{"compound": "NbS2", "space_group": "R-3m", "system": "-1.5% (0001) biaxial strain", "method": "TASK", "density of states within about 0.2 eV of the Fermi energy [states/eV per atom]": 0.533, "mean magnitude of the group velocity on the Fermi surface [10⁵ m/s]": 4.876}
{"compound": "Sc4PAsBi2", "space_group": "P2/m", "system": "P = 1 GPa", "method": "DFT (PBEsol)", "lowest zone-center optical phonon frequency (negative if imaginary) [1/cm]": 64.93}
{"compound": "NiCu4", "space_group": "I4/m", "system": "+2.4% (001) biaxial strain", "method": "hybrid DFT (HSE06)", "remark": "without LO-TO splitting", "ω_max(Γ) [1/cm]": 220}
{"compound": "CoPt3O6", "space_group": "Cmmm", "system": "at 4 GPa", "method": "AM05+U+SOC", "remark": "not the ground state", "magnetic moment [Bohr magnetons per atom]": 0.3}
{"compound": "GaAl2As3", "space_group": "I-4m2", "system": "on the lattice of GaAl2P3", "method": "DFT (PBEsol)", "calculated bandgap [eV]": 1.1}
{"compound": "Pd5AuCu2", "space_group": "I4/mmm", "method": "EAM (force field)", "lowest zone-center optical phonon frequency (negative if imaginary) [1/cm]": 62.42}
{"compound": "GaCu3", "space_group": "Pm-3m", "method": "DFT (LDA)", "ΔHf [eV per atom]": -0.1}
{"compound": "Sc3AgZn3Si2", "space_group": "P-62m", "method": "DFT (r2SCAN)", "ρ(300 K) [μΩ-cm]": 24}